- Ca3Ni7B2 in P63/mmc: PBEsol+DMFT at 600 K with a fixed double counting, paramagnetic DMFT bandgap E_g in the PM phase 0.0 eV, correlation-induced mass enhancement calculated with DMFT 1.20, DMFT electronic specific heat coefficient per formula unit 7.7 mJ/(mol K²), largest unscreened (instantaneous) local moment along one axis within DMFT 0.98 Bohr magnetons, max. long-lived local moment m_z (DMFT, PM phase) 0.08 Bohr magnetons
- TiNi₄GeO₈(112̄3) surface in R3m, rhombohedral: r²SCAN (remark: may be polar) surface energy γ 1.2 J/m^2
- RuCr in P6₃/mmc, hexagonal: r²SCAN enthalpy of formation 0.2 eV/atom
- Fe₈Ge in I4/mmm, tetragonal: r²SCAN enthalpy of formation 0.0 eV/atom
- WHfO₄ in C2/m, monoclinic: HSE06 calculated smallest valence-to-conduction band separation at the same k-point 1.54 eV
- tetragonal Fe₂B(101) surface in I4/mcm, tetragonal: r²SCAN surface energy γ 2.6 J/m^2
- Ir₇Dy₃B₂(101̄1) surface in R3̄m, rhombohedral: r²SCAN surface energy γ 2.2 J/m^2
- Cu4Mo5O17 in P-1: r²SCAN modulus of elasticity in shear 33 GPa, elastic modulus 88 GPa
- Ag2HgSiSeS3 in P1, no spin: r²SCAN enthalpy of formation -0.4 eV/atom
- Fe₃Ti₅ in P4/mmm, tetragonal: r²SCAN (remark: the magnetic order is undecided) net magnetic moment μ 0.1 μB/atom
- BeBaSiO₄ in Cm, monoclinic: AFQMC on cohesion (with the RPA's size correction) AFQMC cohesive energy 6.26 eV/atom, relative correlation contribution to the cohesive energy 28 %
- LiNiSbO4 in Imma: r²SCANh energy gap at the r²SCANh level 2.73 eV, E_g,dir − E_g (r2SCANh) 0.00 eV